| Crystal | Case | Functional | Remark | Result |
|---|---|---|---|---|
| polar orthorhombic (Pca21) ZrO2 with Al on 6.25% of the cation sites and Ta on 6.25% of the cation sites | clamped to the polar phase's (001) plane at +2% biaxial strain, in its own lowest orientation, one quasi-random Zr28Al2Ta2O64 cell | r²SCAN+rVV10 | - | volume per cation site 34.23 Å³; mean in-plane stress (positive if tensile) 4.5 GPa |
| Pca2₁ HfO2 with 6.25% Nd on cation sites, compensated by vacancies on 1.56% of O sites | (001) film, ε_xx = ε_yy = 0%, single SQS cell (Hf30Nd2O63) | r²SCAN+rVV10 | - | volume per cation site 33.68 Å³; mean polar displacement of the anions from their fluorite sites 0.276 Å; mean in-plane stress (positive if tensile) 0.0 GPa |
| Pca2₁ HfO2 with 6.25% Mg on cation sites, compensated by vacancies on 3.12% of O sites | in-plane cell vectors of the polar phase's (111) plane scaled by +2% biaxial strain, own orientation of lowest energy, one special quasi-random Hf30Mg2O62 cell | r²SCAN+rVV10 | - | volume per cation site 33.61 Å³; mean in-plane stress (positive if tensile) 5.5 GPa |
| scandium and phosphorus co-doped HfO2, antipolar orthorhombic phase (Pbca), at 3.12% and 3.12% of cation sites, respectively | relaxed lattice parameters and positions (zero stress), one Hf30ScPO64 SQS, no configurational averaging | r²SCAN+rVV10 | - | volume per cation site 33.01 Å³ |
| Sc-substituted ZnO in the rocksalt structure (cation-site occupancy: 8.33% Sc, 4.17% compensating vacancies) | relaxed lattice parameters and positions (zero stress), one Zn42Sc4O48 SQS, no configurational averaging | r²SCAN+rVV10 | - | volume per cation site 19.43 Å³ |
| Pca2₁ ZrO2 with 12.5% Ga on cation sites, compensated by vacancies on 3.12% of O sites | (111) film, ε_xx = ε_yy = 0%, single SQS cell (Zr28Ga4O62) | r²SCAN+rVV10 | the polar phase is strongly distorted | volume per cation site 33.71 Å³; mean polar displacement of the anions from their fluorite sites 0.178 Å; mean in-plane stress (positive if tensile) 0.2 GPa |
| polar orthorhombic (Pca21) HfO2 with N on 3.12% of the anion sites and compensating vacancies on 1.56% of the O sites | (111) film at -2% biaxial strain, Hf32O61N2 cell, uniform polarization reversal with the polar and spacer layers swapping roles | r²SCAN+rVV10 | - | volume per cation site (at the transition state) 32.89 Å³; calculated band gap (at the transition state) 3.83 eV |
| layered hexagonal (held flat) AlN with Ca on 25% of the cation sites and Sn on 25% of the cation sites | stress-free, one quasi-random Al24Ca12Sn12N48 cell | r²SCAN+rVV10 | - | volume per cation site 24.92 Å³; c/a ratio 1.269 |
| wurtzite AlN with 8.33% B and 8.33% Y on the cation sublattice | stress-free, single Al40B4Y4N48 special quasirandom structure, collective polarization reversal through the hexagonal-BN-like intermediate | r²SCAN+rVV10 | - | volume per cation site (at the transition state) 20.25 Å³; c/a ratio (at the transition state) 1.304; calculated band gap (at the transition state) 3.08 eV |
| wurtzite AlN with Li on 12.5% of the cation sites and Ta on 12.5% of the cation sites | stress-free, one quasi-random Al36Li6Ta6N48 cell, uniform polarization reversal through the layered hexagonal structure | r²SCAN+rVV10 | - | volume per cation site (at the transition state) 20.54 Å³; c/a ratio (at the transition state) 1.269; calculated band gap (at the transition state) 0.60 eV |
| polar orthorhombic (Pca21) Hf0.5Zr0.5O2 with La on 12.5% of the cation sites and Mo on 6.25% of the cation sites | stress-free, one quasi-random Hf13Zr13La4Mo2O64 cell, uniform polarization reversal with oxygen crossing the cation planes, through Pbcm | r²SCAN+rVV10 | - | volume per cation site (at the transition state) 34.32 Å³; calculated band gap (at the transition state) 1.68 eV |
| polar orthorhombic (Pca21) Hf0.5Zr0.5O2 with Zn on 3.12% of the cation sites and compensating vacancies on 1.56% of the O sites | (111) film at 0% biaxial strain, one quasi-random Zr16Hf15ZnO63 cell, uniform polarization reversal with oxygen crossing the cation planes, through Pbcm | r²SCAN+rVV10 | - | volume per cation site (at the transition state) 33.00 Å³; calculated band gap (at the transition state) 3.76 eV |